First-principles data

1. crystalline CdTi/a-HfO2 stack, with 2 O/nm² at the interface: r2SCAN with HSE06 band edges (remark: a learned potential made the glass; doubtful) p-type Schottky barrier height 4.311 eV
2. Ag3Al on amorphous HfSiO4: r2SCAN with HSE06 band edges (remark: a learned potential made the glass; doubtful) p-type Schottky barrier height 4.657 eV
3. crystalline AuRe/a-Al2O3 stack, with 7 O/nm² at the interface: r2SCAN with HSE06 band edges (remark: a learned potential made the glass; doubtful) p-type Schottky barrier height 2.228 eV
4. W3Au/a-HfO2 stack: r2SCAN with HSE06 band edges (remark: a learned potential made the glass; doubtful) p-type Schottky barrier height 3.733 eV
5. crystalline Nb3AlN4/a-ZrO2 stack: r2SCAN with HSE06 band edges (remark: a learned potential made the glass; doubtful) p-type Schottky barrier height 4.267 eV
6. Ru3Ti/a-Al2O3 stack: r2SCAN with HSE06 band edges (remark: a learned potential made the glass; doubtful) p-type Schottky barrier height 4.13 eV
7. crystalline Mo3ZrC4 on amorphous Al2O3 with 2 O/nm² between them: r2SCAN with HSE06 band edges (remark: a learned potential made the glass; doubtful) p-type Schottky barrier height 4.229 eV
8. a-Si0.5Sr0.5O1.09N0.27–GaN interface: r2SCAN with hybrid band edges (remark: a learned potential made the glass) valence-edge offset (barrier for holes from GaN into Si0.5Sr0.5O1.09N0.27) 0.382 eV
9. crystalline Ti3WN4/a-Al2O3 stack: r2SCAN with HSE06 band edges (remark: a learned potential made the glass; doubtful) p-type Schottky barrier height 4.944 eV
10. a-Sc0.6Y0.4O1.5–GaN interface: r2SCAN with hybrid band edges (remark: a learned potential made the glass) valence-edge offset (barrier for holes from GaN into Sc0.6Y0.4O1.5) 1.162 eV
11. a-Hf0.8Mg0.2O1.8–4H-SiC interface: r2SCAN with hybrid band edges (remark: a learned potential made the glass) valence-edge offset (barrier for holes from 4H-SiC into Hf0.8Mg0.2O1.8) 2.208 eV
12. largely disordered CdIr/a-Al2O3 stack, with 4.5 O/nm² at the interface: r2SCAN with HSE06 band edges (remark: a learned potential made the glass; doubtful) p-type Schottky barrier height 3.411 eV